formula & system & theory & remark & result \\
\hline
one Cl2 molecule on free-standing pristine hexagonal bilayer SiO2 & in its physisorption well & HSE06-D3(BJ) on r2SCAN+rVV10 geometries & - & calculated E$_{gap}$(Γ) for a sheet supercell of 84 atoms 4.87 eV \\
one CH$_4$ molecule on free-standing nanoporous monolayer h-BN (one six-atom ring removed, 6 rim atoms each terminated by one H) & in its physisorption well on the way out & HSE06-D3(BJ) on r2SCAN+rVV10 geometries & - & calculated E$_{gap}$(Γ) for a sheet supercell of 72 atoms 5.67 eV \\
single Ne atom on freestanding pristine 1L h-BN & in its physisorption well & HSE06-D3(BJ) on r2SCAN+rVV10 geometries & - & calculated E$_{gap}$(Γ) for a sheet supercell of 72 atoms 5.64 eV \\
one He atom on free-standing monolayer 1H-MoS2 with one Mo vacancy & at the transition state for passing through & HSE06-D3(BJ) on r2SCAN+rVV10 geometries & - & calculated E$_{gap}$(Γ) for a sheet supercell of 80 atoms 1.04 eV \\
one H2O molecule on free-standing pristine monolayer InSe & in its well within the opening & HSE06-D3(BJ) on r2SCAN+rVV10 geometries & an electronic state is unsure & calculated E$_{gap}$(Γ) for a sheet supercell of 64 atoms 2.38 eV \\
one HF molecule on free-standing monolayer 1H-WSe2 with two Se vacancies, one in each face and as close as they can be & dissociated and chemisorbed & HSE06-D3(BJ) on r2SCAN+rVV10 geometries & one such state, which may not be the lowest & calculated E$_{gap}$(Γ) for a sheet supercell of 79 atoms 1.28 eV \\
one H2 molecule on free-standing monolayer 1H-MoS2 with one Mo vacancy & dissociated and chemisorbed & HSE06-D3(BJ) on r2SCAN+rVV10 geometries & one such state, which may not be the lowest & calculated E$_{gap}$(Γ) for a sheet supercell of 80 atoms 0.74 eV \\
system of one Ne atom and a single unsupported 1H-WSe$_2$ sheet without defects & at the transition state for passing through & HSE06-D3(BJ) on r2SCAN+rVV10 geometries & - & calculated E$_{gap}$(Γ) for a sheet supercell of 81 atoms 1.31 eV \\